Computed values

ordered Sn$_{0.5}$Ge$_{0.5}$O$_2$ (P2/c), -1% (001) biaxial strain | GGA-PBE | lattice parameter a: 4.572 Å | b: 5.546 Å | lattice parameter c: 5.102 Å | calculated density: 6.562 g cm⁻³ | average distance from each atom to its closest neighbor: 1.929 Å | minimum first-shell distance around Ge: 1.874 Å